## Y4Au2Zn (R-3m, rhombohedral)
DFT (r2SCAN) results
V_zz(Au): -0.54 ×10²¹ V/m²
η of the EFG at Au: 0.00
absolute value of the nuclear quadrupole coupling constant of gold: 7.18 MHz
highest ν_NQR(Au): 3.59 MHz

## Au3NbTe4 (P-43m), electrons
HSE06+SOC results
Seebeck coefficient (1e+18 cm⁻³ doping, 600 K): -792 uV/K
Seebeck coefficient (1e+19 cm⁻³ doping, 600 K): -594 uV/K
Seebeck coefficient (1e+20 cm⁻³ doping, 600 K): -395 uV/K
Seebeck coefficient (1e+21 cm⁻³ doping, 600 K): -196 uV/K

## SrAg6F8 (R-3)
GW (G0W0@r²SCAN) results
calculated band gap: 3.3 eV

## CrMnFeGe (I-4m2, tetragonal)
DFT (r2SCAN) results
volume per atom: 13 Å3/atom

## Pb3Mn5V2O16 (P-3m1, trigonal)
r²SCAN+SOC results
MCA constant: -0.079 MJ/m³
E_MAE: -0.032 meV per magnetic atom

## ScAu6Si2 (P4/mmm, tetragonal)
DFT (r2SCAN) results
V_zz(Si): -0.73 ×10²¹ V/m²

## Ge4SiS6 (Cc, monoclinic)
HSE06+SOC results
intrinsic conductivity normalised by the relaxation time τ at 900 K: 1.3e-05 ×10¹⁸ per Ω m s

## ThGa2 (P6/mmm, hexagonal)
HSE06+SOC results
thermopower of the undoped material at 300 K assuming DOS-proportional scattering: -6 uV/K
thermopower of the undoped material at 600 K assuming DOS-proportional scattering: -12 uV/K
thermopower of the undoped material at 900 K assuming DOS-proportional scattering: -11 uV/K

## BaEu2CoO5 (Immm, orthorhombic)
r²SCAN+U results
mean net atomic charge of Ba from Bader analysis: 1.55 e
mean net atomic charge of Eu from Bader analysis: 1.94 e
mean net atomic charge of Co from Bader analysis: 1.39 e
mean net atomic charge of O from Bader analysis: -1.37 e

## VFe2Co (P4/mmm, tetragonal)
r²SCAN+SOC results
m_orb(Fe) for M ∥ c: 0.055 μB
m_orb(Fe) for M ∥ a: 0.054 μB

## RhPdPt2 (P4/mmm)
DFT (r2SCAN) results
V_zz(Rh): 0.38 ×10²¹ V/m²
V_zz(Pd): -0.07 ×10²¹ V/m²
absolute value of the nuclear quadrupole coupling constant of palladium: 1.11 MHz
highest ν_NQR(Pd): 0.333 MHz

## BaOsO4Br (C2/m, monoclinic)
r²SCAN+rVV10 results
absolute value of the nuclear quadrupole coupling constant of osmium: 443 MHz
highest ν_NQR(Os): 223 MHz

## (O2)RhF6 (P-1, triclinic)
r²SCAN+rVV10 results
net magnetic moment μ: 0.1 μB per atom

## ZnNiFe4O8 (R3m, rhombohedral)
DFT (r2SCAN) results
asymptotic Curie temperature: -287 K

## CsTlNbCl6 (C2/c, monoclinic)
r²SCAN+rVV10 results
Curie point temperature: 3.6 K
mean-field transition temperature T_MF: 5.7 K
spin-wave bandwidth: 5.2 meV
D_sw: 15 meV Å²
exchange constant A: 0.02 pJ/m

## BaMgPt (Pnma, orthorhombic)
DFT (r2SCAN) results
V_zz(Pt): 14.0 ×10²¹ V/m²
η of the EFG at Pt: 0.98

## La4RuIr2 (C2/m, monoclinic), Mössbauer hyperfine parameters of 193Ir
DFT (r2SCAN) results
iridium quadrupole splitting Δ: -5.32 mm/s
V_zz(Ir): -32.4 ×10²¹ V/m²
η of the EFG at Ir: 0.64

## Ba(NO3)Cl (Pnma, orthorhombic), La_Ba, assuming phase equilibrium with the bulk decomposition products
r²SCAN with HSE06 band edges results
ΔH_f (E_F = E_VBM + E_g/2): 1.73 eV

## CuAuTeSe3 (P21/m), holes
HSE06+SOC results
Seebeck coefficient (1e+18 cm⁻³ doping, 900 K): -23 uV/K

## 2D heterostructure BiITe/BiI3
HSE06 with a spin-orbit shift results
calculated E_g(bottom layer): 2.035 eV
calculated E_g(top layer): 0.974 eV

## Sr2MgIr3Sn4 (P-4m2, tetragonal)
DFT (r2SCAN) results
universal anisotropy index A^U: 0.17

## α-aluminium fluoride (R-3c, rhombohedral), Ge_Al, growth conditions most conducive to defect formation
r²SCAN with HSE06 band edges results
E_f(q = 0, E_F = E_VBM): 1.91 eV

## Pt(001) on NaTaO3(010) (orthorhombic perovskite structure)
r²SCAN+rVV10 with HSE06 band edges results
n-type SBH: 1.34 eV

## Rb2BiF6 (P2_1/c, monoclinic)
r²SCAN shifted to the HSE06 gap results
refractive index n for 589 nm light polarised at 27° to the c axis: 1.49
index of refraction at 55° to the a-axis for a wavelength of 589 nm: 1.53